{"compound": "Sr2SbBr", "space_group": "I41/amd", "method": "OFR2", "remark": "doubtful: it includes the strain energy of another functional's geometry", "E_f [eV per atom]": -1.66}
{"compound": "HgNaF3", "space_group": "No. 161", "system": "neutral Na vacancy, 40-atom supercell, referenced to the pure elements", "method": "DFT-LDA", "remark": "doubtful: it includes the strain energy of another functional's geometry", "E_f [eV]": 5.74}
{"compound": "MgRh6Si4", "space_group": "P-6m2", "system": "Ge substituting for Si (9-fold site), 1 in 12", "method": "DFT (PBEsol)", "density of states N(E) averaged over approximately EF ± 0.4 eV [states/eV per atom]": 0.390}
{"compound": "ordered Sr0.5Ca0.5RhGe", "space_group": "No. 99", "system": "Pb replacing Ge (site 2 of 2), with 25% lead", "method": "r2SCAN meta-GGA", "remark": "doubtful", "cell parameter along the c axis [Å]": 7.287}
{"compound": "CdPb4STe4(11-20) surface", "space_group": "No. 166", "system": "4.4 Å thick film", "method": "HSE06 hybrid DFT", "γ_surf [J/m^2]": 0.12}
{"compound": "GdIrIn", "space_group": "P31m", "system": "Pd substituting for Ir (next to 6 Gd and 3 In), 1 in 9", "method": "DFT (PBEsol)", "a [Å]": 7.446, "cell parameter along the c axis [Å]": 3.949, "average distance from the dopant site to its 9 nearest neighbors [Å]": 2.974, "change in cell volume per atom [%]": 0.449}
{"compound": "Ag3CrS4", "space_group": "No. 42", "method": "OFR2", "total magnetic moment per atom [μB per atom]": 0.13}
{"compound": "CaRh2Ge2", "space_group": "I4/mmm", "system": "neutral Ca vacancy, 25-atom cell", "method": "HISS", "density of states N(E) averaged over approximately EF ± 0.4 eV [states/eV per atom]": 0.248}
{"compound": "Y8C3NS4", "space_group": "No. 166", "system": "Cl replacing S (site 2 of 2), 1 out of 8", "method": "HSE06 hybrid DFT", "density of states N(E) averaged over approximately EF ± 0.4 eV [states/eV per atom]": 0.161}
{"compound": "Pt3NiRh4Ge4", "space_group": "No. 215", "method": "r2SCAN meta-GGA", "crystallographic density Dx [g/cm3]": 12.00, "average nearest-neighbor distance [Å]": 2.456, "a [Å]": 5.710, "mean separation ⟨d⟩ between platinum and its 4 closest neighbors [Å]": 2.490, "mean separation ⟨d⟩ between nickel and its 4 closest neighbors [Å]": 2.422}
{"compound": "GaIn2As3", "space_group": "No. 6", "system": "S replacing As (site 3 of 6), 1 out of 12", "method": "r²SCAN+SOC", "remark": "doubtful: it includes the strain energy of another functional's geometry", "ΔE_sub [eV]": 0.00}
{"compound": "Zn2HgCd3S6", "space_group": "No. 156", "system": "Ga replacing Cd (site 1 of 3), 1 out of 12", "method": "HSE06 hybrid DFT", "theoretical largest eigenvalue gap in the neighborhood of the Fermi level [eV]": 1.390, "theoretical HOMO-LUMO gap [eV]": 0.000}
{"compound": "GeSi4C4Sn", "space_group": "I-4", "system": "Ga substituting for Ge, 1 in 4", "method": "DD-r²SCANH", "theoretical largest eigenvalue gap in the neighborhood of the Fermi level [eV]": 1.116, "theoretical HOMO-LUMO gap [eV]": 0.000, "total magnetic moment per cell [Bohr magnetons]": 1, "largest atomic spin magnetic moment [Bohr magnetons]": 0.170}
{"compound": "Pb3O4", "space_group": "Pbam", "system": "B substituting for O (4-fold site), 1 in 16", "method": "DFT (PBEsol)", "remark": "doubtful: it relaxed to a cell whose proportions differ from the given one's by over 8%", "total magnetic moment per cell [Bohr magnetons]": 1, "largest atomic spin magnetic moment [Bohr magnetons]": 0.286}
{"compound": "GaSe2", "system": "I substituting for Se (2-fold site) in a sheet, 1 in 48", "method": "vdW-DF2", "EA [eV]": 4.79}
{"compound": "Zn2LaBaSi2(11-20) surface", "space_group": "No. 164", "system": "4.2 Å thick film", "method": "r²SCAN+SOC", "γ_surf [J/m^2]": 1.01}